First-principles data

Formula & Symmetry & System & Functional & Remark & Result \\
\hline
BN & F-43m & interstitial N, charge -1, atom: N with 1 N at 1.31 Å and 2 B at 1.39 Å, part of the defect & r2SCAN ΔSCF & such values missed their lab check & N 1s core-level shift relative to the perfect crystal -3.09 eV; N 1s BE shift due to initial-state effects, relative to the perfect lattice -3.58 eV; final-state relaxation contribution to the N 1s BE shift from the perfect-lattice value 0.49 eV \\
LaPd2Al2 & P4/nmm & r2SCAN structure & HSE06 + Boltzmann transport with a constant relaxation time & the same calculation in r2SCAN missed its lab check on Hall coefficients for a constant mean free path; the mean Hall coefficient's sign depends on the scattering that is assumed; so anisotropic that a polycrystal's value can lie far from the mean & ordinary RH (B ∥ a, B → 0, 295 K) 0.391 ×10⁻¹⁰ m³/C; ordinary weak-field Hall coefficient at 295 K with the field along the c axis (negative for electron-like carriers) 1.89 ×10⁻¹⁰ m³/C; ordinary ⟨RH⟩ (295 K, B → 0, orientation average) 0.891 ×10⁻¹⁰ m³/C \\
B–Zr pair (neutral atoms, isolated) & - & lowest electronic state found & scalar-relativistic r2SCAN & - & energy gap between the two lowest electronic configurations found at 0.3 Å 1 eV; energy gap between the two lowest electronic configurations found at 0.35 Å 0.25 eV; energy gap between the two lowest electronic configurations found at 0.4 Å 0.49 eV; energy gap between the two lowest electronic configurations found at 0.7 Å 0.83 eV; energy gap between the two lowest electronic configurations found at 0.8 Å 0.59 eV; energy gap between the two lowest electronic configurations found at 0.9 Å 0.44 eV \\
B2 ZrRu & - & - & RPBE + Boltzmann transport with electron-phonon scattering & the same calculation in r2SCAN missed its lab check on Hall coefficients for a constant mean free path & ordinary low-field Hall coefficient RH at 295 K (negative for electrons) 10.6 ×10⁻¹⁰ m³/C; 295 K carrier Hall mobility (phonon scattering only) 150 cm²/Vs \\
methylated a-SiO2 (SiOCH model) with 2.8 Si-CH3 and 1.4 OH per nm² & - & reaction O-H* + MoO2Cl2 → O-MoO2Cl* + HCl at a full inhibitor layer of bis(dimethylamino)dimethylsilane (bound by SiMe2(NMe2)2 + H* → SiC4H12N* + C2H7N; 0.7 per nm²), 1.45 nm² cell, gas at 10 Pa & transition-state theory on optB88-vdW//r2SCAN+rVV10 & not checked against measurements; one patch of a glass that a learned potential made; the slab may have a lower form; with estimated vibrations & common logarithm of the net per-site reaction rate in s⁻¹ at 250 °C, competition from other reactions ignored -4.4; common logarithm of the net per-site reaction rate in s⁻¹ at 400 °C, competition from other reactions ignored -3.5; common logarithm of the net per-site reaction rate in s⁻¹ at 550 °C, competition from other reactions ignored -2.8 \\
the gas-phase reaction Ir(EtCp)(cod) → Ir(EtCp) + cod & - & cod: 1,5-cyclooctadiene & a collision-limit estimate on r2SCAN-D4//PBE0-D3(BJ) & not checked against measurements & log₁₀ of the upper-bound high-pressure-limit rate coefficient in s⁻¹ at 200 °C -31.9; log₁₀ of the upper-bound high-pressure-limit rate coefficient in s⁻¹ at 300 °C -22.5; log₁₀ of the upper-bound high-pressure-limit rate coefficient in s⁻¹ at 400 °C -15.8 \\
interstitial Mo inside the layer in free-standing monolayer 2H-MoTe2 & - & - & dielectric-dependent range-separated hybrid r2SCAN & a charge is only barely stable; such values missed their lab check & trap level Et − Ev (+2/+1) 0.02 eV; trap depth Ec − Et (+2/+1) 1.89 eV; vacuum-referenced (+2/+1) charge transition level -5.38 eV \\
Ni solute at the (11-22)[1-100] STGB in hcp Ru & - & substituting for Ru, 1.06 solute atoms per nm² & DFT (r2SCAN) & - & minimum Ni-Ru distance 2.50 Å; Bader partial charge on the Ni solute 0.00 e; solute-induced expansion normal to the boundary (relative to the clean boundary) -0.02 Å \\
gaseous Nb(O)Me & - & name: methyloxoniobium & ωB97M-V//ωB97X-D3(BJ) & - & ΔE_relax (cation, neutral geometry → cation geometry) -0.09 eV \\
Cu3Zn surface alloy on Cu(100), confined to the top layer & - & - & r2SCAN+rVV10 & the added element's arrangement is assumed & electron work function 4.5 eV \\
an isolated pair of neutral Fe and Ru atoms & - & lowest electronic state found, relative to the separate atoms & scalar-relativistic r2SCAN & not checked against measurements & potential energy of interaction with the atoms 2 Å apart -2.404 eV \\
otherwise hydrogen-covered (0001) face of 4H-SiC with bilayer steps & - & reaction SiCl4(g) → SiCl3* + Cl* (dissociative adsorption) at two neighbouring atoms of a step's edge (bare C and bare C), 2.62 nm² cell & RPBE//r2SCAN+rVV10 & not checked against measurements & E_ads of the unreacted molecule (negative = bound) 0.22 eV; reaction energy with the separated reactants as the zero of energy, to the product 0.23 eV \\